{"compound": "elementary step CHNH2* + * → CNH2* + H* on RuAl(100) with Al termination", "method": "RPBE//rev-vdW-DF2", "activation barrier relative to the adsorbed reactant [eV]": 1.10}
{"compound": "rhombohedral CaSi2 (calcium disilicide)", "space_group": "No. 166", "system": "0.2 at.% Ca-rich", "method": "r2SCAN + transition-state theory with r2SCAN vibrations", "remark": "this method missed its lab check on diffusion in compounds; a lower path may exist; may not be converged with the cell's size", "Arrhenius activation energy of the c-axis mass-transport diffusion coefficient of Ca (not the tracer coefficient) at 300 °C [eV]": 4.41, "log₁₀ of the c-axis Ca diffusivity for net mass transport (not the tracer diffusivity) in cm²/s at 100 °C": -61.7, "log₁₀ of the c-axis Ca diffusivity for net mass transport (not the tracer diffusivity) in cm²/s at 300 °C": -40.5, "log₁₀ of the c-axis Ca diffusivity for net mass transport (not the tracer diffusivity) in cm²/s at 400 °C": -34.9, "D_0 of Ca for net transport (not tracer), ∥ c [cm²/s]": 0.02, "c-axis diffusion activation volume of Ca for net transport, not tracer diffusion [atomic volumes]": -0.03}
{"compound": "polar orthorhombic (Pca21) ZrO2", "system": "(001) film at +1% biaxial strain, single domain, axis 1 the long one and 3 along the polarization as counted from fluorite", "method": "DFT (r2SCAN)", "remark": "not checked against measurements", "d33,f (clamped film, out-of-plane) [pm/V]": -5.01}
{"compound": "gas-phase reaction CH3F → CH3 + F", "method": "a collision-limit estimate on ωB97M-V//PBE0-D3(BJ) with Lindemann falloff", "remark": "not checked against measurements", "log₁₀ k_ub (s⁻¹), upper bound at T = 300 °C and p(N2) = 100 Pa": -28.4}
{"compound": "zinc-blende indium phosphide", "system": "interstitial H", "method": "DD-RSH-CAM", "shortest H–P bond length, q = +1 [Å]": 1.43, "shortest H–In bond length, q = -1 [Å]": 2.10}
{"compound": "a-InZnO (In:Zn = 1:1)", "system": "In atom (bonded to 6 O; 3.48 Å from the defect) at an O vacancy (charge 0; the missing O was bonded to 1 In and 3 Zn; nearest metals Zn at 1.4 Å, Zn at 1.8 Å, Zn at 1.9 Å, In at 2.3 Å and Zn at 3.0 Å)", "method": "DFT (r2SCAN)", "remark": "such values missed their lab check, which had only other elements; a learned potential made the glass; the sign means little, as η is near 1", "¹¹⁵In quadrupole coupling C_Q (eQV_zz/h) [MHz]": 246, "η (EFG)": 0.95}
{"compound": "layered hexagonal (held flat) GaN with Gd on 8.33% of the cation sites", "system": "clamped to the wurtzite phase's (0001) plane at +3% biaxial strain, one quasi-random Ga44Gd4N48 cell", "method": "r2SCAN+rVV10", "average QTAIM atomic charge of Ga [e]": 1.69, "average QTAIM atomic charge of Gd [e]": 1.90, "average QTAIM atomic charge of N [e]": -1.70}
{"compound": "alpha-quartz silica", "system": "complex formed by an As atom occupying a Si lattice site and a B atom occupying a Si lattice site, energetically preferred configuration in each charge state", "method": "DFT (r2SCAN)", "remark": "the supercell may bias an open shell's anisotropy; not checked against measurements", "lowest principal value of the force dipole tensor at defect charge q = +1, Fermi level at the top of the valence band (positive when it dilates the crystal) [eV]": -5.7, "middle of the three eigenvalues of the elastic dipole P, charge state q = +1, Fermi level pinned at the VBM, P > 0 for expansion [eV]": -3.9, "largest elastic dipole eigenvalue at charge +1, Fermi energy at the valence-band maximum (positive if the lattice expands) [eV]": -3.3}
{"compound": "Hdmpd adsorbed on Ru(10-11)", "system": "Hdmpd: 2,4-dimethyl-1,3-pentadiene", "method": "detailed balance with unit sticking on RPBE//rev-vdW-DF2", "remark": "the same calculation in rev-vdW-DF2 missed its lab check on binding energies", "log10(k_des/s⁻¹) at 200 °C": 10.8, "log10(k_des/s⁻¹) at 300 °C": 12.2, "log10(k_des/s⁻¹) at 400 °C": 13.3}
{"compound": "a single Ag adatom on Pd(100)", "method": "r2SCAN+rVV10", "remark": "this method missed its lab check on barriers; the slab's magnetism may be an artefact", "hopping barrier along the easiest diffusion direction [eV]": 0.532}
{"compound": "gas-phase reaction BH2 → BH + H", "method": "a collision-limit estimate on ωB97M(2)//PBE0-D3(BJ)", "remark": "not checked against measurements", "log10 of the upper limit to the high-pressure-limit rate constant (s⁻¹) at 200 °C": -23.1, "log10 of the upper limit to the high-pressure-limit rate constant (s⁻¹) at 300 °C": -16.3, "log10 of the upper limit to the high-pressure-limit rate constant (s⁻¹) at 400 °C": -11.6}
{"compound": "gas-phase dissociation GaMeBr2⁻ → GaBr2⁻ + CH3", "method": "ωB97M-V//ωB97X-D3(BJ)", "remark": "not checked against measurements", "dissociation energy D_0 [eV]": 1.21}
{"compound": "Cu (111), bare", "system": "reaction [C4H10O3P]* + MoO2Cl2 → Cl* + [C4H10O3P]MoO2Cl* at a full inhibitor layer of butylphosphonic acid (bound by BuPO3H2 → PC4H10O3* + ½ H2; 5.4 per nm²), less one molecule per cell,, 1.48 nm² slab cell, gas phase at 10 Pa", "method": "transition-state theory on rev-vdW-DF2//r2SCAN+rVV10", "remark": "not checked against measurements; from a constrained structure, not a true saddle; the reference layer relaxed to a lower form; the top may be a constrained point on the way into the layer; with estimated vibrations", "Arrhenius activation energy for reaction from the adsorbed state (400 °C) [eV]": 0.66, "log10(k/s⁻¹) from the adsorbed state at 400 °C": 7.2, "log10(k_−1/s⁻¹) for the reverse step at 400 °C": 5.8, "log10(r_fwd / s⁻¹) per site at 400 °C, reverse reaction neglected": -3.4}
{"compound": "clean 2×1-reconstructed Si(001) surface", "system": "band of the scissor of SiH2 bonded to C and Si (mixed with the antisymmetric deformation of SiH3 bonded to Si; one mode per cell) at the reacting site after the step Si2H6(g) → Si2H5* + H* (at the two atoms of one dimer (bare Si and bare C)), simulation cell of 2.4 nm²", "method": "r2SCAN+rVV10", "remark": "the product may have lower forms", "proportion of the band due to the named motion [%]": 55}
{"compound": "osbornite (titanium nitride)", "system": "N-vacancy-assisted migration of N-site F, path: the lowest for long-range travel", "method": "DFT (PBEsol)", "remark": "not checked against measurements", "migration barrier [eV]": 2.66}
{"compound": "gas-phase dissociative electron attachment e⁻ + Ru(allyl)I → Ru(allyl)⁻ + I", "method": "ωB97M-V//ωB97X-D3(BJ)", "remark": "not checked against measurements; a ground state's spin is unsure; spin-contaminated; lacks the spin-orbit correction", "reaction threshold energy from thermochemistry at 0 K [eV]": 2.87}